{"formula": "InGaAsSb", "sg": "Pmm2", "xc": "DFT (PBEsol)", "formation enthalpy [eV/atom]": -0.13}
{"formula": "SnC8Si", "sg": "Cm", "xc": "GFN1-xTB (tight binding)", "bulk modulus [GPa]": 324}
{"formula": "ZrGe5N8", "sg": "R-3m", "xc": "r2SCAN meta-GGA", "volume per atom [Å³/atom]": 10.7}
{"formula": "B3GaN3Sb", "sg": "R3m", "xc": "PET-OMat-S (machine-learned potential)", "volume per atom [Å³/atom]": 15.5}
{"formula": "HfO6SnSr2", "sg": "I4/m", "xc": "DFT (PBEsol)", "density [g cm⁻³]": 7.072, "average nearest-neighbor distance ⟨dNN⟩ [Å]": 2.164, "unit-cell edge length a [Å]": 5.698, "unit-cell parameter c [Å]": 8.221, "avg. NN distance at the Sr site (12 neighbors) [Å]": 2.879}
{"formula": "4H-SeZn", "experimental value": "SeZn (F-43m): electronic permittivity = 5.7, refractive index = 2.61 (at 600 nm)", "xc": "DFT (PBEsol)", "remark": "doubtful", "average high-frequency dielectric constant": 7.362, "long-wavelength index of refraction (isotropic average)": 2.713}
{"formula": "HfPtS4", "sg": "P2/m", "case": "(100) biaxial strain, ε = +1.5%", "xc": "PBE+D3(BJ)", "electron effective mass [m₀]": 0.43}
{"formula": "I2Sn", "case": "atomically thin sheet, in the unit cell of GeI2", "xc": "DFT (PBE)", "electron affinity (EA) [eV]": 3.34}
{"formula": "spinel CoCr2O4", "xc": "DFT-LDA", "maximum spin magnetic moment on a single atom [μ_B]": 2.267}
{"formula": "BaCuGaP2", "sg": "I-4m2", "case": "+1% uniaxial strain parallel to [100]", "xc": "WC", "remark": "doubtful", "average DOS within approximately ±0.2 eV of the Fermi level [states/eV per atom]": 0.117}
{"formula": "cubic perovskite SrNbO3", "sg": "Pm-3m", "case": "-0.5% uniaxial strain along [110]", "xc": "DFT (PBE)", "remark": "without LO-TO splitting", "maximum zone-center phonon frequency (no LO-TO splitting) [cm⁻¹]": 587}
{"formula": "WVSi2", "sg": "Pmc21", "xc": "DFT-LDA", "average DOS within approximately ±0.2 eV of the Fermi level [states/eV per atom]": 0.899, "maximum spin magnetic moment on a single atom [μ_B]": 0.001}
{"formula": "As3Ga2In4P3", "sg": "Cm", "case": "+2% uniaxial strain parallel to [001]", "xc": "PET-OMat-S (machine-learned potential)", "E(ε) − E(0) [meV/atom]": 1.942, "uniaxial stress (tension positive) [GPa]": 1.205}
{"formula": "Mo2N4WZr", "sg": "P2/m", "case": "(010) biaxial strain, ε = +2%", "xc": "DFT (PBE)", "volume per atom [Å³/atom]": 10.9}
{"formula": "GePd2", "sg": "P6_3/mmc", "xc": "DFT (PBE)", "formation enthalpy [eV/atom]": -0.39}
{"formula": "C2GeSi", "sg": "P-6m2", "case": "(10-10) biaxial strain, ε = -0.75%", "xc": "GFN1-xTB (tight binding)", "calculated band gap [eV]": 2.00}
{"formula": "C5Ge3Si8", "sg": "Pm", "xc": "DFT (PBE)", "average DOS within approximately ±0.4 eV of the Fermi level [states/eV per atom]": 0.191}
{"formula": "CoCuIn2", "sg": "P4/mmm", "xc": "DFT-LDA", "remark": "not the ground state", "formation enthalpy [eV/atom]": 0.09}
{"formula": "PtNi3Al4", "sg": "P4/mmm", "xc": "LDA (VWN)", "average DOS within approximately ±0.2 eV of the Fermi level [states/eV per atom]": 0.406}
{"formula": "CHfN2Zr2", "sg": "I4mm", "case": "(001) biaxial strain, ε = +2.4%", "xc": "PW91", "volume per atom [Å³/atom]": 12.8}
{"formula": "Bi2NiRb2", "sg": "Cmcm", "xc": "DFT (PBE)", "maximum spin magnetic moment on a single atom [μ_B]": 0.080}
{"formula": "S8SnWZr2", "sg": "P3m1", "xc": "GFN1-xTB (tight binding)", "remark": "doubtful: it relaxed to a cell whose proportions differ from the given one's by over 8%", "volume per atom [Å³/atom]": 19.2}
{"formula": "In2N4ScY", "sg": "Fmmm", "case": "+1.5% uniaxial strain parallel to [010]", "xc": "DFT (PBE)", "electron effective mass [m₀]": 0.18}
{"formula": "TiMoSe2Te2", "sg": "P-6m2", "case": "+1.6% biaxial strain in the (0001) plane", "xc": "PBE+D3(BJ)", "ε⊥ (normal to the (0001) plane) [%]": -0.770}